First-principles data

Crystal & Space group & Functional & Result \\
\hline
LaNi2 & C2/m & r2SCAN meta-GGA & imaginary part of the interband dielectric function at 3 eV 15; imaginary part of the interband dielectric function at 5 eV 6.6 \\
C14H18CuMo4N10O13 & P-1 & HSE06 hybrid DFT & largest absolute integrated magnetization in any Cu atomic sphere 0.76 μ_B \\
IrHoSi & Pnma, No. 62 & r2SCAN meta-GGA & single-crystal elastic constant C11 267 GPa; single-crystal elastic constant C12 83.4 GPa; single-crystal elastic constant C13 126 GPa; single-crystal elastic constant C22 271 GPa; single-crystal elastic constant C23 131 GPa; single-crystal elastic constant C33 210 GPa \\
Ga$_4$Sr$_3$ & Immm, No. 71 & r2SCAN meta-GGA & bandwidth of hyperbolic dispersion 0.00 eV; mean imaginary part of the interband dielectric function from 800 to 2500 nm 19 \\
Pd8Zn2In & Immm & r2SCAN meta-GGA & volume 15.5 A^3/atom \\
CuRuZr$_2$ & P4/mmm, No. 123 & r2SCAN meta-GGA & E$_f$ -0.39 eV atom⁻¹ \\
Na2CdSnS4 & I-4 & r²SCAN+rVV10 & electron effective mass m* 0.34 m_0 \\
angelellite (Fe$_4$O$_{11}$As$_2$) & - & r²SCAN+U & average Bader volume of Fe 7.8 Å³; average Bader volume of As 7.5 Å³; average Bader volume of O 13.1 Å³ \\
Ni$_8$HfY$_3$ & R3m, No. 160 & r2SCAN meta-GGA & optical dielectric constant (real part, 633 nm) -13; imaginary part of the dielectric constant at a wavelength of 633 nm 29 \\
Ni$_{12}$TiSi$_3$ & P4/mmm, No. 123 & r2SCAN meta-GGA & optical dielectric constant (real part, 633 nm) -11; imaginary part of the dielectric constant at a wavelength of 633 nm 35 \\
GaRhO3 & Cmc21 & r²SCAN+rVV10 & energy above hull (E$_{hull}$) 97 meV per atom; cohesive energy per atom 4.94 eV atom⁻¹; volumetric mass density 6.86 g/cm³ \\
Mn2HfF8 & C2/m & r²SCAN+U & maximum spin moment within an atomic sphere 4.25 μ_B \\
InRh$_3$Mg$_2$ & P4/mmm, No. 123 & r2SCAN meta-GGA & color coordinate L* 79; a* -2; b* (CIELAB color) 4; C* (CIELAB color) 4 \\
Li6Sn2O7 & P-1 & r2SCAN meta-GGA & E$_f$ -2.04 eV atom⁻¹ \\
MgMnFeO4 & P4122 & r²SCAN+U & electron effective mass m* 2.40 m_0 \\
Au$_6$AgMn$_2$ & C2/m, No. 12 & r2SCAN meta-GGA & maximum spin moment within an atomic sphere 4.29 μ_B \\